Within optB88-vdW, ordered Sc₀.₅Al₀.₅N [R-3m] (uniaxially strained by -2.4% along [11-20]) is found to have a computed energy band gap of 0.81 eV. AgNi₂In [P6₃/mmc] was studied in SevenNet-0 (machine-learned potential), where its E_form equals 0.05 eV/atom.